DFT results

compound & case & method & remark & result \\
\hline
SiO₂ on a Si(110) substrate & Si dangling bond (backed by three Si, a centre of the Pb family) near the interface, 0.7 Å into the Si from interface 2, total charge 0, reaction: Si• + H2 → Si-H + H & HSE06 + transition-state theory with a kT/h prefactor & one path at one site in one model; the bonds that change differ from those named; the released atom ends up bonded, not free; this method missed its lab check & lg(kf/s⁻¹), ZPE-corrected, at 125 °C 2.6; lg(kf/s⁻¹), ZPE-corrected, at 400 °C 7.0; log10 k_−1 (k_−1 in s⁻¹, reverse step, ZPE-corrected) at 125 °C 7.0; log10 k_−1 (k_−1 in s⁻¹, reverse step, ZPE-corrected) at 400 °C 9.7 \\
host Si-O bond close to the interface of an amorphous SiO₂ film on amorphous InGaZnO₄ & 0.1 Å into the amorphous InGaZnO4 from interface 2, total charge 0, reaction: Si-O + HF → Si-F + H-O & r2SCAN+rVV10 + transition-state theory with a kT/h prefactor & one path at one site in one model; may include a change elsewhere in the stack; not checked against measurements & lg(kf/s⁻¹), ZPE-corrected, at 125 °C -5.5; lg(kf/s⁻¹), ZPE-corrected, at 400 °C 2.2; log10 k_−1 (k_−1 in s⁻¹, reverse step, ZPE-corrected) at 125 °C -2.2; log10 k_−1 (k_−1 in s⁻¹, reverse step, ZPE-corrected) at 400 °C 4.2 \\
regular O atom near the interface of SiO2 on the polar faces of 4H-SiC & 0.9 Å into the amorphous SiO2 from interface 1, the Si face, (0001), of 4H-SiC against SiO2, total charge +1, reaction: H in a bond of the channel → H on the interface's O & HISS + transition-state theory with a kT/h prefactor & one path at one site in one model; not checked against measurements & lg(kf/s⁻¹), ZPE-corrected, at 125 °C 5.3; lg(kf/s⁻¹), ZPE-corrected, at 400 °C 8.6; log10 k_−1 (k_−1 in s⁻¹, reverse step, ZPE-corrected) at 125 °C -7.0; log10 k_−1 (k_−1 in s⁻¹, reverse step, ZPE-corrected) at 400 °C 1.4 \\
regular Si-O bond near the interface of SiO2 on Si0.75Ge0.25(001) strained to Si & 0.8 Å into the amorphous SiO2 from interface 1, total charge 0, reaction: Si-O + H2 → Si-H + H-O & r2SCAN+rVV10 + transition-state theory with a kT/h prefactor & one path at one site in one model; not checked against measurements & lg(kf/s⁻¹), ZPE-corrected, at 125 °C -27.6; lg(kf/s⁻¹), ZPE-corrected, at 400 °C -10.8; log10 k_−1 (k_−1 in s⁻¹, reverse step, ZPE-corrected) at 125 °C 5.6; log10 k_−1 (k_−1 in s⁻¹, reverse step, ZPE-corrected) at 400 °C 8.8 \\
threefold-coordinated Si atom (Si_2O≡Si•) near the interface of Al-doped HfO₂/SiO₂ on Si(001) & 0.5 Å into the Si from interface 1, the upper (001) face of Si against SiO2, total charge 0, reaction: Si• + H2 → Si-H + H & r2SCAN+rVV10 + transition-state theory with a kT/h prefactor & one path at one site in one model; the same calculation in HSE06 missed its lab check & lg(kf/s⁻¹), ZPE-corrected, at 125 °C 3.3; lg(kf/s⁻¹), ZPE-corrected, at 400 °C 7.4 \\
twofold-coordinated N with a dangling bond (bonded to two Si) near Si₃N₄/GaN interfaces on polar GaN faces & 3.3 Å into the amorphous Si3N4 from interface 2, the N face, (000-1), of GaN against Si3N4, total charge 0, reaction: N-H → bare N + H on a nearby anion & HSE06 + transition-state theory with a kT/h prefactor & one path at one site in one model; the reactants have a lower arrangement; not checked against measurements & lg(kf/s⁻¹), ZPE-corrected, at 125 °C -7.2; lg(kf/s⁻¹), ZPE-corrected, at 400 °C 1.2 \\